Calculated properties

With HISS, we obtain for the Nb-Ru-Mo compound Nb₃RuMo₄ [P4/mmm, #123] a DOS near E_F (about ±0.2 eV) of 0.624 states/eV per atom. Calculations on the Sr-Y-Pt-Ga compound SrYPt₂Ga₂ [P3̄m1, #164] with AM05 yield a DOS near E_F (about ±0.2 eV) of 0.555 states/eV per atom. With WC, we obtain for the Pt-Ni-Pd compound Pt₈NiPd [P4/m, #83] (+1.6% (001) biaxial strain) a DOS near E_F (about ±0.2 eV) of 1.721 states/eV per atom, a spin polarisation in the vicinity of the Fermi level of -17.82 % and a highest spin moment of any atom of 0.724 Bohr magnetons. With PBEsol, we obtain for the Sc-Ti-Pt compound Sc₂TiPt₃ [Immm, #71] a DOS near E_F (about ±0.2 eV) of 0.540 states/eV per atom, an arithmetic mean of the Voigt and Reuss shear moduli of 55.31 GPa, a VRH Young's modulus of 148.6 GPa, a Voigt-Reuss-Hill Poisson ratio ν_VRH of 0.343, a speed of sound (longitudinal, polycrystalline) of 4.467 km s⁻¹ and a transverse elastic wave velocity in the polycrystal of 2.182 km s⁻¹.